## PtPdSi2 in Pmn21
DFT-LDA results
atomic volume: 14.6 A^3/atom

## BiSbTe3 in P2/m
SevenNet-l3i5+D3(BJ) (machine-learned potential) results
atomic volume: 32.5 A^3/atom

## InGaAsBi in R3m
PET-OMat-S+D3(BJ) (machine-learned potential) results
atomic volume: 30.3 A^3/atom

## SiGe in Cmc21
DFT (PBEsol) results
atomic volume: 21.2 A^3/atom

## Mg2CdO3 in C2/m
PET-MAD-S 1.6+D3(BJ) (machine-learned potential) results
atomic volume: 10.5 A^3/atom

## Ga2Al2N2AsP in P2
r2SCAN meta-GGA results
atomic volume: 15.6 A^3/atom

## D019 yttrium trialuminide in P6_3/mmc
r2SCAN meta-GGA results
atomic volume: 19.6 A^3/atom

## NbW2CN2 in C2
PET-OMAD-S (machine-learned potential) results
atomic volume: 10.3 A^3/atom